DFT results

With vdW-DF-cx, we obtain for rhombohedral Tl4(OH)Cl3 (#146) an average volume per atom of 26.2 Å³ per atom.
With r2SCAN+rVV10, we obtain for trigonal Th2N2Se (#164) a net spin moment of 0.00 μB/atom.
Calculations on tetragonal Th3Ru (#121) with r2SCAN yield a width of the hyperbolic energy window of 0.00 eV, a CIELAB chroma of 3, a color coordinate L* of 87, a colour coordinate a* of 0.00, a CIELAB b* of 3 and a minimum plasma energy over polarizations of 2.04 eV.
Calculations on tetragonal TiSi5N8 (#82) with HSE06 yield a theoretical bandgap of 4.15 eV.
With RPBE against the same mixture, we obtain for NbNi5Ga4 (P63/mmc) (compare: mixture) a RPBE reaction energy for formation from the competing phases of 33 meV atom⁻¹.
With r2SCAN, we obtain for tetragonal dilithium sulfide (Li2S) (#129) a net spin moment of 0.00 μB/atom.
Calculations on HgB2S4 (P-1) with r2SCAN+rVV10 yield a ΔHf of -0.37 eV/atom.
With r2SCAN, we obtain for NaTl2F3 (I4/mmm) a theoretical direct band gap of 3.51 eV.
With r2SCAN, we obtain for tetragonal LaIr2B2C (#139) a net spin moment of 0.00 μB/atom.
Calculations on monoclinic Ga2Al4O9 (#15) with r2SCAN yield a ΔHf of -2.89 eV/atom.
Calculations on rhombohedral Cs2RbBiCl6 (#148) (gap: HSE06) with the Bethe-Salpeter equation (on r2SCAN's bands) yield a BSE binding energy of the lowest singlet exciton of 1.464 eV, an energy separation from S1 to the first bright excitonic state of 0.000 meV, an E(first non-dark singlet) − E(S1) of 0.000 meV, a first bright exciton's total oscillator strength of 0.82 per nm³, an oscillator strength of the first bright exciton along its strongest polarization direction of 2.5 per nm³ and an E(S1) − E(T1) of 795.3 meV.
With r2SCAN, we obtain for cubic MnFeCoSi (#216) an average volume per atom of 10.8 Å³ per atom.
Calculations on rhombohedral Al3NbO6 (#160) with r2SCAN yield a theoretical bandgap of 1.97 eV.
With HSE06, we obtain for trigonal MgZn(OH)4 (#164) a theoretical bandgap of 5.00 eV.
With PBEsol, fully quasi-harmonic, we obtain for cubic lithium fluoride (LiF) (#225) a mean linear thermal expansion coefficient at 300 K (full QHA, PBEsol) of 46.6 10⁻⁶/K. When it is measured, the linear thermal expansion coefficient is 37 10⁻⁶/K (273 to 373 K).
Calculations on tetragonal Ba5Si3 (#140) with r2SCAN+rVV10 yield a density of 4.35 g/cc and a cohesive energy of the solid of 3.67 eV/atom.
Calculations on Zr11TiO24 (P1) with r2SCAN, of the electrons alone, at long wavelengths yield an index of refraction of 2.264 and a birefringence magnitude of 0.083.
Calculations on tetragonal LiBeP (#129) with r2SCAN+rVV10 with independent particles and HSE06's gap yield an ε∞ (IPA) of 7.89, a variation of the optical absorption onset with polarisation of 0.19 eV and a linear absorption coefficient at a wavelength of 589 nm of 0.00 per μm.
Calculations on zinc-blende beryllium selenide (#216) with r2SCAN, quasi-harmonic to first order yield a direction-averaged linear expansion coefficient αL(300 K) computed with the r2SCAN functional of 7.7 10⁻⁶/K, an average linear thermal expansion coefficient from 300 to 1000 K calculated with r2SCAN of 9.6 10⁻⁶/K, a mode-averaged Grüneisen parameter at 300 K calculated with the r²SCAN functional of 0.94 and a constant-volume thermal pressure coefficient at 300 K from the r2SCAN functional of 1.79 MPa/K.
With r2SCAN, we obtain for orthorhombic Ca2HfNF5 (#44) a density of 5.29 g/cc, a formation energy with respect to competing phases of 178 meV atom⁻¹ and a cohesive energy of the solid of 5.79 eV/atom.
With r2SCAN+rVV10, we obtain for tetragonal InSn2Br5 (#140) a m*_DOS,e of 1.15 m₀, an electron effective mass in the lightest direction of 0.31 m₀, an energy of the next band above the CBM at the same k-point, relative to the CBM of 0.87 eV, a m*_DOS,h of 4.17 m₀, a hole effective mass in the lightest direction of 0.98 m₀ and a hole effective mass in the heaviest direction of 1.31 m₀.
With r2SCAN+rVV10, we obtain for trigonal Pb2(BO3)Br (#150) a net spin moment of 0.00 μB/atom.
With r2SCAN+rVV10, we obtain for rhombohedral PtTe (#166) a ΔHf of -0.21 eV/atom.
With vdW-DF-cx, we obtain for trigonal Ge2Sb2Te3Se2 (#164) an average volume per atom of 27.3 Å³ per atom.
With r2SCAN, we obtain for orthorhombic LaCu3Ga2 (#65) a room-temperature resistivity of 16.8 μΩ·cm.
With r2SCAN, we obtain for cubic HfTi4Ru3 (#229) a density of 9.06 g/cc, a cohesive energy of the solid of 5.96 eV/atom and a DOS at EF of 0.879 per eV per atom.
Calculations on BaPtZn4 (P-6m2) with r2SCAN+rVV10, from the optical spectrum yield an intraband plasma energy ħω_p of 4.66 eV.
Calculations on cubic Er2Pd6B (#225) with r2SCAN yield a ΔHf of -0.89 eV/atom.
Calculations on hexagonal Li3MnCuAs2 (#186) with r2SCAN yield a ΔHf of -0.60 eV/atom.
With r2SCAN, we obtain for monoclinic NaLi2Br3 (#9) a density of 2.82 g/cc, a formation energy with respect to competing phases of 30 meV atom⁻¹ and a cohesive energy of the solid of 3.10 eV/atom.
Calculations on monoclinic LiSi2P5 (#12) (temperature: 300) with Boltzmann equation in r2SCAN+rVV10 yield a direction-averaged lattice contribution to the thermal conductivity at 300 K from Boltzmann transport theory at the r2SCAN level of 13.96 W m-1 K-1.
Calculations on monoclinic MnScCrSe4 (#10) with HSE06 yield a theoretical bandgap of 0.00 eV.